Computed values

At the ωB97M-V//ωB97X-D3(BJ) level, gaseous Nb(OH)2 (name: dihydroxoniobium) shows a weight of Nb-centered 5s orbitals in the vertical-ionization hole orbital of 56 %, a weight of Nb-centered 4d orbitals in the vertical-ionization hole orbital of 38 % and a r.m.s. radius of the orbital that loses an electron on vertical ionisation of 1.8 Å.
At the ωB97M-V//ωB97X-D3(BJ) level, gaseous Nb(NMe2) (name: (dimethylamido)niobium) shows a weight of Nb-centered 5s orbitals in the vertical-ionization hole orbital of 74 %, a weight of Nb-centered 4d orbitals in the vertical-ionization hole orbital of 21 %, a contribution from outside the free atoms' occupied shells to the orbital emptied by vertical ionisation of 4 % and a r.m.s. radius of the orbital that loses an electron on vertical ionisation of 2.0 Å.